DFT results

Crystal & Case & Functional & Remark & Average Bader charge q of non-cation-bound H$_{2}$O at the surface [e] & Mean d(M–H$_{2}$O) for surface H$_{2}$O bonded to 1 cation [angstrom] & ⟨q$_{Bader}$⟩ of μ_1-H$_{2}$O at the surface [e] \\
\hline
freestanding HfO$_{2}$ membrane with ($\bar{1}$01) faces and 8 cation layers, derived from the monoclinic P21/c polymorph & with 4 H2O taken up on each face per 35 Å² cell & r2SCAN+rVV10 & not checked against measurements & 0.00 & 2.30 & 0.02 \\
freestanding (100)-oriented tetragonal Hf$_{0.5}$Zr$_{0.5}$O$_{2}$ (P42/nmc) thin film with a thickness of 8 cation layers & indexed on a 3.6 × 3.6 × 5.2 Å cell, Hf and Zr in alternate planes, with 3 H2O taken up on each face per 37 Å² cell & r2SCAN+rVV10 & not checked against measurements; it may have no barrier to the lower form; only metastable & 0.00 & 2.29 & 0.01 \\